We ran DFT-LDA on KIrS2 (space group R3m) and found that its volume is 19.1 Å³ per atom.